{"compound": "perovskite compound KTaO3", "system": "P4mm phase, (001) film, biaxial strain of -2%, a ≤ b in pseudocubic notation", "method": "DFT-LDA", "remark": "not checked against measurements", "average polar displacement of Ta along a [Å]": 0.000, "mean Ta polar displacement along the b axis [Å]": 0.000, "polar displacement parallel to c averaged over tantalum sites [Å]": 0.116}